Calculated properties

We ran ωB97M-V//ωB97X-D3(BJ) on the CrOF⁻ + F dissociation channel of electron attachment to an isolated CrOF₂ molecule (remark: not checked against measurements) and found that its reaction threshold energy from thermochemistry at 0 K is 3.28 eV.
We ran r2SCAN on HSE06 geometries on Mn on Hf's site in monoclinic HfO2 (space group P21/c) (charge -1, spin 2, about C1 symmetry, nucleus: O with 1 Mn at 1.88 Å and 2 Hf at 2.05 to 2.12 Å, 1.88 Å from the atom with the most spin) and found that its ¹⁷O NQCC is -3.31 MHz and its atomic spin population (Voronoi partitioning) is 0.015 electrons.